crystal; symmetry; system; theory; remark; result
OH-terminated amorphous SiO2 (4.1 OH nm⁻²); -; "O atom (in BHO; bonded to H and B; accepting an H bond from O, donating an H bond to O) of the adsorbed product of the step O-H* + O-B(OH)2* → (O)2B(OH)* + H2O (earlier: BCl3 binds at O-H and loses Cl as HCl, then H2O replaces the grafted group's Cl with OH, releasing HCl (twice)), coverage 0.69 per nm²"; HSE06 ΔSCF on r²SCAN+rVV10 geometries; "not checked against measurements; one small patch, and a learned potential made the glass; the surface is metastable, as it has a lower form; the product may have lower forms"; ΔBE(O 1s) vs. gas-phase H2O (reference O bonded to 2 H) -1.04 eV
HfO2; Pca21; Sc on Hf's site next to a vacancy of O, in its lowest form at each charge; DFT (r2SCAN); not checked against measurements; "relaxation volume of the defect with charge -1, electron chemical potential at the VBM -1.5 Å³; relaxation volume in charge state -1 with the Fermi level at the conduction band minimum -3.3 Å³; gradient of formation energy against tensile biaxial strain, (001) plane, charge -1, p-type limit (EF at VBM) 11 meV/%; dE_f/dε (uniaxial stress ∥ [100], tensile ε > 0, q = -1, EF = E_VBM) 27 meV/%"